Simulation summary

UAgF₆ [P4₂/mcm] was studied in r2SCAN+U, where its formation enthalpy equals -3.13 eV atom⁻¹.